| compound | symmetry | theory | remark | energy liberated by reaction with solid Al [eV per Al atom] |
|---|---|---|---|---|
| La5P4Br | I4/m, no. 87 | r2SCAN+rVV10 | the crystal is unstable | 0.72 |